With PBEsol at r2SCAN's lattice, we obtain for a defect pair of an Y-on-Al substitution and interstitial H in aluminum nitride (charge +1, Cs symmetry) a H–N bond length at the defect of 1.041 Å and a H...N separation between the hydrogen of the defect and the closest acceptor it points towards of 2.09 Å.